Calculated properties

With evGW@r²SCAN, we obtain for C40 CrSi₂ (at 5 GPa) a computed band-gap energy of 0.55 eV. Experiment gives CrSi2 (C40, P6222) at ambient pressure a band gap of 0.35 eV (single crystal).

With r²SCAN+SOC, we obtain for Cd3Hg2STe4 [Imm2] (remark: doubtful: it includes the strain energy of another functional's geometry) an E_f of -0.46 eV atom⁻¹.

With HSE06+D3(BJ), we obtain for Sc2HfN2 [R-3m] a computed band-gap energy of 0.00 eV.

With mBEEF, we obtain for trigonal ScKSSe [P3m1] (remark: doubtful) a me* of 1.26 m₀.

Calculations on tetragonal PdTaGe₂ [P4/nmm] with HSE06 hybrid DFT yield a N(E) within ~0.2 eV of EF of 0.431 states/eV per atom, an arithmetic mean of the Voigt and Reuss shear moduli of 76.14 GPa, an E_VRH of 198.4 GPa, an elastic tensor component C11 of 255.7 GPa, an elastic tensor component C12 of 142.4 GPa and an elastic tensor component C13 of 116.6 GPa.

Calculations on tetragonal MgP₂ [I4₁22] with r2SCAN meta-GGA yield an elastic tensor component C13 of 34.14 GPa, an elastic tensor component C33 of 108.0 GPa, an elastic tensor component C44 of 33.40 GPa and a νH of 0.286.

Calculations on tetragonal Mo₃WTa [I4mm] with DFT (PBEsol) yield a V/N of 15.8 A^3/atom.

Calculations on rhombohedral Ga₂In₃As₄Sb [R3m] (at 3 GPa) with DFT (PBEsol) yield a lowest ω_opt(Γ) (< 0 if imaginary) of 23.09 cm⁻¹.